DFT (r2SCAN) run on (Y,Ge):HfO2, tetragonal P42/nmc, 12.5% Y plus 6.25% Ge cation-site substitution with compensating vacancies on 3.12% of O sites, relaxed lattice parameters and positions (zero stress), one Hf26Y4Ge2O62 SQS, no configurational averaging (remark: not checked against measurements; the tetragonal cell is distorted, and is tetragonal only on average) finished: tr(ε∞)/3 = 4.56
optB88-vdW//rev-vdW-DF2 run on surface reaction of acac ligands with adsorbed HCOOH to adsorbed Hacac and HCOO on Ir(100), Hacac: acetylacetone (enol), acac: acetylacetonate (remark: the same calculation in rev-vdW-DF2 missed its lab check; the barrier may be too low, as DFT didn't follow the whole path; a lower minimum lies just before the saddle) finished: activation energy relative to the separately adsorbed reactants = 0.11 eV
optB88-vdW//rev-vdW-DF2 run on the reaction SiH3N(CH3)2* → N(CH3)2* + SiH3* on Si-terminated PtSi(011) (axes b < a < c) precovered with 3.8 PF3 per nm², 1.58 nm² cell (remark: the same calculation in rev-vdW-DF2 missed its lab check on clean surfaces' barriers; the layer rearranges into a lower form than its reference; the barrier may be far too high, as the path may not begin at the reactant's lowest pose; counts from the reactant's rearranged layer; the top may be too high, as its layer is in a higher form than the reactant's) finished: activation energy from the adsorbed reactant = 1.17 eV
rev-vdW-DF2 with HSE06 band edges run on triclinic Ge4S3Se [P-1], Al interstitial defect (Al_i), ordered alloy, chemical potentials referenced to the elemental phases (remark: a lower state may be missing; not checked against measurements) finished: formation energy with the Fermi level at midgap = 0.71 eV, lowest-formation-energy charge state at midgap = 1 e
r2SCAN with HSE06 band edges + a polaron self-interaction correction run on cubic Al8As7Sb [F-43m], Sn substituting for Sb (SnSb), ordered phase of the alloy (remark: may be too deep; this method missed its lab check) finished: trap level Et − Ev (0/-1) = 0.81 eV, trap depth Ec − Et (0/-1) = 0.84 eV
r2SCAN on HSE06 geometries run on baddeleyite (O2Zr), Co substituting for Zr (CoZr), charge -2, spin 3/2, about C1 symmetry, nucleus: O with 2 Zr at 1.99 to 2.01 Å and 1 Co at 2.16 Å, 2.16 Å from the atom with the most spin (remark: in a test radical the isotropic part was over 25% off the all-electron value) finished: a_iso(¹⁷O) = -11.6 MHz, ¹⁷O dipolar hyperfine coupling T (A∥ = a_iso + 2T) = -3.01 MHz
hybrid DFT (HSE06) run on V_Si near the Si4O5N2/Si(001) interface, 7.7 Å on the Si side of interface 1, site bonded to 4 Si atoms (remark: one site in one model; a nearby site is lower; a lower state of another sort isn't counted; a broken-symmetry spin state; this method missed its lab check) finished: effective correlation energy U_eff at charge state +1 = 0.26 eV, effective correlation energy U_eff at charge state 0 = 0.63 eV
harmonic transition-state theory on optB88-vdW//rev-vdW-DF2 run on the reaction Rh(acac)(CO)2* → Rh(CO)2* + acac* on Rh(100), acac: acetylacetonate (remark: the same calculation in rev-vdW-DF2 missed its lab check on barriers) finished: log10 kf(200 °C) in s⁻¹ = 3.7, log10 kf(300 °C) in s⁻¹ = 5.5, log10 kf(400 °C) in s⁻¹ = 6.8, log10 of the reverse rate constant in s⁻¹ at 300 °C, per site at unit coverages = 5.9, log10 of the reaction probability per gas-surface collision at 300 °C = 0.0
harmonic transition-state theory on rev-vdW-DF2 run on decomposition of surface-bound MoOF4 to surface-bound MoF4 and O on Mo(110) with 14.3 coadsorbed Al atoms per nm², lateral cell area: 1.12 nm² (remark: this method missed its lab check on clean surfaces' barriers; the barrier may be far too high, as the path may not begin at the reactant's lowest pose; the barrier may be far too high, as the top wasn't joined to the reactant; no saddle, as the path falls straight to the products; may be too fast, as any rise to the separated fragments isn't counted) finished: log10 of the reaction probability per gas-surface collision at 300 °C = 0.0
PBE0-D3(BJ)//ωB97X-D3(BJ) run on gas-phase dissociative ionization e⁻ + MnCp(CO)2(NH3) → MnCp(CO)2⁺ + NH3 + 2 e⁻ (remark: not checked against measurements; a ground state's spin is unsure) finished: thermochemical reaction threshold ΔE(0 K) = 7.65 eV
r2SCAN+rVV10 run on (2×1) Ge(100) with one hydrogen atom chemisorbed on each atom of the surface dimers, etch step (*Ge)2(*GeH)GeH + F2(g) → (*Ge)(*GeH)GeHF + *GeF (F2 breaking the Ge-Ge back bond), 1.28 nm² slab model finished: change in supercell dipole along the outward surface normal, from the pre-reaction surface to the post-reaction surface free of gaseous products = -0.24 e Å
RPBE//r2SCAN+rVV10 run on fivefold-coordinated site on ScF3(100), reaction Sc(N2H4)2* + 3 F* → Sc vacancy + ScF3(N2H4)2(g) at a top Sc atom (originally bonded to 5 F), A = 1.62 nm² per surface cell (remark: not checked against measurements; a state may be metastable; includes a rearrangement of the surface; the vacancy's form may be peculiar to r2SCAN+rVV10) finished: energy to desorb the etch product = 3.80 eV